Q: What does HISS give for Ag incorporated on the Hf sublattice (AgHf) in ZrHfO4 in Pc, no. 7 (net spin 2 μB at charge +1 and 1 μB at charge 0, in a metastable form at charge 0) (remark: the same atoms are lower as another defect; the host also self-traps holes; such values missed their lab check)?
A: The vertical excitation energy from the VBM to the defect level, initial charge state +1 is 2.45 eV.

Task: estimate the r2SCAN result for Ru incorporated on the Ti sublattice (RuTi) in antiferrodistortive TiSrO3 (net spin 2 μB at charge 0 and 1 μB at charge -1) (remark: depends on the cell's size; may include a distortion of the host itself; such energies were too low in their lab check).
Answer: vertical optical ionization energy, electron to the conduction band, initial charge state -1 1.21 eV and Eem for hole capture at q = -1 (vertical, if radiative) 1.09 eV

Task: estimate the HISS result for Ni incorporated on the Zr sublattice (NiZr) in monoclinic ZrO2 (net spin 2 μB at charge +2 and 1 μB at charge +1, in a metastable form at charge +1) (remark: the same atoms are lower as another defect; the host also self-traps holes; such values missed their lab check).
Answer: vertical excitation energy from the VBM to the defect level, initial charge state +2 2.27 eV

Q: What does HISS give for N on Si's site next to Se on Si's site in diamond cubic Si in Fd-3m (net spin 0 μB at charge +1 and 1 μB at charge 0) (remark: depends on the cell's size; such values missed their lab check)?
A: The vertical optical ionization energy, electron to the conduction band, initial charge state 0 is 0.09 eV, the Eem for hole capture at q = 0 (vertical, if radiative) is 1.34 eV and the vertical excitation energy from the VBM to the defect level, initial charge state +1 is 1.37 eV.

Q: What does DD-r2SCAN give for Zn incorporated on the Ti sublattice (ZnTi) in anatase TiO2 in I41/amd, no. 141 (net spin 1 μB at charge -1 and 0 μB at charge -2) (remark: one charge is never the lowest (negative U); the host also self-traps holes; such values missed their lab check)?
A: The vertical excitation energy from the VBM to the defect level, initial charge state -1 is 2.79 eV.

Q: What does r2SCAN give for Ag incorporated on the In sublattice (AgIn) in bixbyite In2O3 in Ia-3, no. 206 (on the In site with 6 O neighbours at a mean 2.19 Å, net spin 0 μB at charge 0 and 1 μB at charge -1) (remark: such energies were too low in their lab check)?
A: The vertical optical ionization energy, electron to the conduction band, initial charge state -1 is 0.98 eV.

Task: estimate the r2SCAN result for Sr incorporated on the Hf sublattice paired with an O vacancy (SrHf–VO) in monoclinic HfO2 (on the O site with 3 Hf neighbours at a mean 2.08 Å, net spin 1 μB at charge +1 and 0 μB at charge 0) (remark: one charge is never the lowest (negative U); one charge would lose its carrier to a band; the host also self-traps holes; such energies were too low in their lab check).
Answer: vertical excitation energy from the VBM to the defect level, initial charge state +1 0.94 eV

Q: What does HSE06 give for O on C's site next to a vacancy of C in 4H-SiC in P63mc (on the hexagonal site of C and the quasi-cubic site of C, net spin 0 μB at charge 0 and 1 μB at charge -1, in a metastable form at charge 0) (remark: such energies were too low in their lab check)?
A: The vertical optical ionization energy, electron to the conduction band, initial charge state -1 is 0.54 eV and the Eem for hole capture at q = -1 (vertical, if radiative) is 2.60 eV.

Task: estimate the HSE06 result for Sb incorporated on the Si sublattice (SbSi) in sinoite (Si2N2O) (net spin 1 μB at charge -2 and 0 μB at charge -3, in a metastable form at charge -3) (remark: one charge is never the lowest (negative U); the same atoms are lower as another defect; such energies were too low in their lab check).
Answer: vertical optical ionization energy, electron to the conduction band, initial charge state -3 2.31 eV and Eem for hole capture at q = -3 (vertical, if radiative) 4.28 eV

Q: What does HISS give for interstitial Ni (Ni_i) in corundum (Al2O3) (net spin 1 μB at charge -1 and 0 μB at charge -2) (remark: one charge is never the lowest (negative U); such values missed their lab check)?
A: The vertical optical ionization energy, electron to the conduction band, initial charge state -2 is 3.83 eV and the Eem for hole capture at q = -2 (vertical, if radiative) is 5.62 eV.

Q: What does HSE06 give for Li incorporated on the Zn sublattice paired with N incorporated on the O sublattice (LiZn–NO) in ZnGaInO4 in P2/m, no. 10 (with its cations ordered, on the O site with 2 Ga + 2 Zn neighbours at a mean 2.03 Å, net spin 1 μB at charge -1 and 0 μB at charge -2) (remark: the pair isn't bound at some charges; such energies were too low in their lab check)?
A: The vertical optical ionization energy, electron to the conduction band, initial charge state -2 is 1.72 eV and the Eem for hole capture at q = -2 (vertical, if radiative) is 1.30 eV.

Task: estimate the HSE06 result for Os incorporated on the Mg sublattice (OsMg) in rock-salt MgO (net spin 0 μB at charge 0 and 1 μB at charge -1) (remark: such energies were too low in their lab check).
Answer: vertical optical ionization energy, electron to the conduction band, initial charge state -1 1.93 eV and Eem for hole capture at q = -1 (vertical, if radiative) 4.61 eV